Simulation summary

1. HfGa₂ on top of AlN (0001̄): r2SCAN with HSE06 band edges (remark: this method failed its lab check) electron barrier 2.44 eV, hole barrier 3.17 eV
2. Mo (110) deposited on TaSi₂ (112̄1) (C40 structure): r2SCAN+rVV10 (remark: this method failed its lab check) work of separation 4.52 J/m², work of adhesion (at most twice the metal's surface energy) 4.52 J/m², contact angle 70 degrees